Formula	Space group	Functional	E_form [eV/atom]	measured
Ti2Ga3Al	I-4m2	r2SCAN meta-GGA	-0.5	-
orthorhombic MgSiN2	Pna21	DFT (PBEsol)	-1.3	-
Pd₃Se₈	R3̄, rhombohedral	r2SCAN meta-GGA	-0.2	-
LiO₆Ti₃	C2/m, monoclinic	r2SCAN meta-GGA	-3.2	-
brownmillerite Fe₂O₅Sr₂	Ima2, orthorhombic	r²SCAN+U	-2.4	formation enthalpy = -509.6 kcal/mol (298 K)
LiNb2O5	P21/c	r²SCANh	-2.7	-
Al₄Co₅Mn	R3̄m, rhombohedral	r2SCAN meta-GGA	-0.5	-
Al₂Sn₂Sr₃	Immm, orthorhombic	r²SCAN+rVV10	-0.6	-
FeGa₂Se₄	P4̄2m, tetragonal	r2SCAN meta-GGA	-0.6	-
AsSc₄Te₃	Cmmm, orthorhombic	r2SCAN meta-GGA	-1.4	-
InS₃Sc	R3m, rhombohedral	optB86b-vdW	-1.3	-
Co₂SiV	Fm3̄m, cubic	r2SCAN meta-GGA	-0.5	-
Ba₂O₆SrTe	C2/m, monoclinic	r2SCAN meta-GGA	-2.6	-
HgLiO₄V	P4̄2₁m, tetragonal	r²SCAN+U	-1.9	-
Lu₂O₅Sn	Cmcm, orthorhombic	r²SCAN+rVV10	-3.1	-
Dy₆GaNi₂	Immm, orthorhombic	r2SCAN meta-GGA	-0.4	-
palmierite-type strontium orthovanadate	-	PBE0	-3.0	-
beta-erbium pyrosilicate	-	r2SCAN meta-GGA	-3.5	-
GaAl3N4	Pm	r2SCAN meta-GGA	-1.4	-
BiO₄Sc	I4₁md, tetragonal	r²SCAN+rVV10	-2.2	-
cubic dititanium carbide	-	r²SCAN+rVV10	-0.8	-
CrTe₄V₂	Cm, monoclinic	r2SCAN meta-GGA	-0.6	-
ScZr2N3	P-3m1	r2SCAN meta-GGA	-2.0	-
Mn₃Ni₂O₈	C2/m, monoclinic	r²SCAN+U+rVV10	-1.7	-